Calculated properties

rhombohedral SrPuCl6 (space group No. 148) / r2SCAN+rVV10 / volume per atom 30 A^3/atom
triclinic Co2GeO3 (space group No. 2) / r2SCAN+U / volume per atom 12 A^3/atom
tetragonal YPd5In2 (space group No. 139) / DFT (r2SCAN) / volume per atom 17 A^3/atom
Cs3Pa4O12 (space group Im-3m) / DFT (r2SCAN) / volume per atom 18 A^3/atom
cubic ScTaCoRu (space group No. 216) / DFT (r2SCAN) / volume per atom 15 A^3/atom
tetragonal lutetium molybdate (space group No. 113) / DFT (r2SCAN) / volume per atom 16 A^3/atom
trigonal CdBrCl (space group No. 156) / r2SCAN+rVV10 / volume per atom 27 A^3/atom
triclinic C14H15N3O4S (space group No. 2) / r2SCAN+rVV10 / volume per atom 9 A^3/atom
tetragonal Cs2NiO2 (space group No. 139) / r2SCAN+U+rVV10 / volume per atom 25 A^3/atom
BaSrAuSb (space group F-43m) / r2SCAN+rVV10 / volume per atom 32 A^3/atom
monoclinic C10H10Br2Cl6N2Sn (space group No. 14) / r2SCAN+rVV10 / volume per atom 15 A^3/atom
monoclinic Tl3Pb2NbS6 (space group No. 12) / r2SCAN+rVV10 / volume per atom 25 A^3/atom